First-principles data

SevenNet-l3i5 (machine-learned potential) gives a CsNa2H3(100) slab (Immm) (8.2-Å-thick slab) an E_surf of 0.25 J m⁻².